Task: estimate the LDA result for PdFeTe2 (space group P-3m1).
Answer: net magnetization 0.6 μ_B/atom

Q: What does LC-ωPBE give for H on the O site (site 7 of 8) in SrZrP2O8 (space group P-1) (site fraction 1/32) (remark: doubtful)?
A: The calculated largest Eg near the Fermi energy is 7.581 eV.

Q: What does vdW-DF2 give for the (110) surface of TiCo2Si (space group Fm-3m) (6.0 Å film)?
A: The calculated band gap is 0.0 eV.

Q: What does PBEsol give for a (0001)-oriented surface of Pt2AuSn4 (space group R-3m) (thickness t = 9.2 Å)?
A: The density of states within about 0.2 eV of the Fermi energy is 0.614 states/eV per atom.

Q: What does HLE17 give for a (0001)-oriented surface of Zn4Al3 (space group P6_3/m) (thickness t = 4.6 Å)?
A: The calculated band gap is 0.0 eV.

Task: estimate the PBEsol result for a (010)-oriented surface of PtSTe (space group P2_1/m) (thickness t = 13.6 Å).
Answer: specific surface energy 1.0 J m⁻²

Task: estimate the PBEsol result for Al on the Bi site in SrBi2O6 (space group P-31m) (site fraction 1/6).
Answer: total magnetization of the cell 2 Bohr magnetons and maximum local spin moment 0.271 Bohr magnetons

Q: What does SCAN+rVV10 give for NiAs-type ScTe?
A: The density of states within about 0.4 eV of the Fermi energy is 0.730 states/eV per atom.

Q: What does HSE06 give for a neutral Sb interstitial in GaAl2PSb2 (space group Cm) (30-atom cell, from the pure elements) (remark: doubtful: it includes the strain energy of another functional's geometry)?
A: The formation enthalpy is 3.2 eV.

Q: What does PBEsol give for ZnAg2SiS4 (space group Fmm2)?
A: The median photon energy of the optical transitions is 5.534 eV.

Q: What does r2SCAN give for a (100)-oriented surface of Ba2InO3F (space group P4/nmm) (thickness t = 4.2 Å)?
A: The mean distance to the closest neighbouring atom is 2.312 Å, the extent of the slab's atomic coordinates along the surface normal is 2.320 Å and the shortest interatomic distance is 2.084 Å.

Q: What does r2SCAN give for a 2D slab of 1T-HfSe2 (space group P-3m1) (layer number N = 1)?
A: The electron affinity (EA) is 4.9 eV.